Simulation summary

compound, space group, system, functional, remark, result
Mn₇Ni, "Pmmm, no. 47", -, PBEsol, doubtful, wavenumber of the lowest-lying optical phonon at the Brillouin zone centre (negative if imaginary) 119.0 1/cm
Cd₂InSbO₆, "R3, no. 146", with the lattice vectors of Mg₂InSbO₆, HSE06, -, calculated band-gap energy 3.31 eV
KFeO₆Br, "P312, no. 149", at a pressure of 5 GPa, HSE06, -, lattice constant a 4.794 Å; cell length c 5.721 Å; ρ 3.950 g/cc; mean distance to the closest neighbouring atom 1.868 Å
BeMnSe₂, "I-42d, no. 122", -, PBEsol+DMFT, -, largest paramagnetic-state d-shell local moment at long times 4.805 μB; largest instantaneous d-shell moment m_inst 4.825 μB
AlTaNi₂, "P4/mmm, no. 123", -, HSE06, -, D(E) averaged from about 0.2 eV below to about 0.2 eV above EF 0.491 states/eV per atom
hawleyite (cadmium sulfide), -, "+1.5% shear, axes [110] and [001]", Stillinger-Weber (force field), -, strain energy 0.813 meV per atom; τ_shear 0.697 GPa
PdPtSi₂, "Pmc2₁, no. 26", -, vdW-DF-C09, -, formation enthalpy -0.60 eV/atom
Hf₃Co₆B₃Si₂Ge, "Fmm2, no. 42", under biaxial strain of -2.25% in the (001) plane, HSE06, -, calculated band-gap energy 0.00 eV